wurtzite AlN, aluminum vacancy, charge -2, spin 1/2, about Cs symmetry, nucleus: Al with 4 N at 1.87 to 1.90 Å, 1.87 Å from the atom with the most spin, mean of 2 alike by DFT-HSE06 => e²qQ/h of ²⁷Al 3.85 MHz, asymmetry of the EFG tensor 0.75, Voronoi spin population of the atom 0.000 electrons, integrated s spin density inside the atomic PAW sphere -0.003 electrons, net p-electron spin within the atom's projector augmented-wave sphere -0.005 electrons, d contribution to the site's PAW-sphere spin magnetisation 0.004 electrons
alpha-Al2O3 in R-3c, vacancy of Al, charge +1, spin 1, about C1 symmetry, nucleus: Al with 6 O at 1.84 to 1.96 Å, 1.91 Å from the atom with the most spin by r2SCAN on HSE06 geometries (remark: the state is in doubt) => e²qQ/h of ²⁷Al 6.58 MHz, Voronoi spin population of the atom -0.005 electrons